LAK ΔSCF on r2SCAN geometries predicts that an O atom (neighbours Ga at 1.93 Å (which has 4 O), Ga at 1.98 Å (5 O), Zn at 2.06 Å (4 O), In at 2.33 Å (6 O); 2.44 Å from the defect) at an O vacancy (charge 0; the missing O was bonded to 1 In, 1 Ga and 2 Zn; nearest metals Zn at 1.4 Å, Zn at 1.7 Å, In at 2.3 Å, Ga at 2.7 Å and Ga at 3.1 Å) in amorphous InGaZnO4 (cooled at 3 K/ps) (remark: not checked against measurements; a learned potential made the glass; includes a lasting rearrangement of the glass) has a core-level O 1s binding-energy shift (relative to its element's mean in the defect-free film) of 0.54 eV.